Formula; Symmetry; System; Method; Remark; Result
Cr2Mo3; P4/mmm; uniaxial strain ε = -1.2% along [001]; PBEsol; -; average volume per atom 13.6 A^3/atom
Ga2GdSb; P4/mmm; -; PBEsol; -; net spin moment 1.73 μB per atom
Ir5WTi3Ta3; Cmm2; external pressure of 5 GPa; r2SCAN+rVV10+SOC; -; density of states N(E) averaged over approximately EF ± 0.4 eV 0.597 states/eV per atom
InCuMg2S4; I-42m; -; r2SCAN-L; -; me* 0.23 m0
Pb2Te3; P1; -; SevenNet-l3i5 (machine-learned potential); -; enthalpy of formation -0.25 eV per atom
In4NAsBi2; P3m1; -; PBEsol; -; enthalpy of formation 0.24 eV per atom
Cd4SrO5; C2/m; -; MACE-MPA-0 (machine-learned potential); -; frequency of the lowest Γ-point optical mode (negative values denote imaginary frequencies) 78.56 cm^-1
BiScO2; R-3m; cell parameters taken from LuBiO2; r²SCAN; -; "mean nearest-neighbour (NN) spacing 2.279 Å; ⟨d⟩ from the Sc site to its 6 NNs 2.220 Å"
MoW3O12; Pmm2; external pressure of 8 GPa; r²SCAN; -; "lattice parameter a 5.261 Å; lattice parameter b 10.53 Å; unit-cell edge length c 3.880 Å; D_calc 6.487 g/cm3; mean nearest-neighbour (NN) spacing 1.811 Å; smallest first-neighbour distance of tungsten 1.758 Å"
Ru2PtNiBa2Ge4; P-4m2; (001) biaxial strain, ε = +1.5%; PBEsol; doubtful; E(ε) − E(0) 3.286 meV atom⁻¹
HfSi5N8; I-4; -; evGW0@r2SCAN; -; theoretical energy gap 5.03 eV
Mg3Mn3Se2Te4; P3m1; -; LDA; -; largest local spin magnetic moment μ_spin 4.682 μ_B